Computed values

1. Rb3Ce2USe6 (C2/m): r2SCAN+rVV10 volume 32.7 Å³ per atom
2. B2 Ga1 Ni6 (Immm, no. 71): r2SCAN meta-GGA volume 9.6 Å³ per atom
3. Au3 Ca2 Ga4 Ir1 (P-4m2, no. 115): r2SCAN meta-GGA volume 19.3 Å³ per atom
4. Sc2IO6 (P42/mnm): r2SCAN meta-GGA volume 12.2 Å³ per atom
5. Ga2 Ge2 In1 Rh1 Sc3 (Amm2, no. 38): r2SCAN meta-GGA volume 18.1 Å³ per atom
6. Ni1 Pd4 Pt1 (C2/m, no. 12): r2SCAN meta-GGA volume 14.5 Å³ per atom
7. Ac4 F2 O2 Se3 (P-3m1, no. 164): r2SCAN meta-GGA volume 23.3 Å³ per atom
8. Al6 Au1 La1 (P4/mmm, no. 123): r2SCAN meta-GGA volume 20.1 Å³ per atom